Calculated properties

- layered hexagonal AlN co-doped with 4.17 cat% Mg and 4.17 cat% Ge, held flat, stress-free, one quasi-random Al44Mg2Ge2N48 cell: r2SCAN+rVV10 mean Bader charge of Al 2.53 e, mean Bader charge of Mg 1.71 e, mean Bader charge of Ge 2.16 e, mean Bader charge of N -2.48 e